Crystal & Space group & System & Method & ⁶⁹Ga quadrupole coupling constant [MHz] & ∫(ρ↑ − ρ↓) dV over the atom's Voronoi cell [electrons] \\
\hline
wurtzite GaN & P63mc & F on N's site next to Fe on Ga's site, charge +2, spin 5/2, about Cs symmetry, nucleus: Ga with 4 N at 1.93 to 1.96 Å, 3.2 Å from the atom with the most spin, mean of 2 alike, the lower in isotropic coupling's size of 2 such & DD-PBE0 on HSE06 geometries & -9.10 & 0.012 \\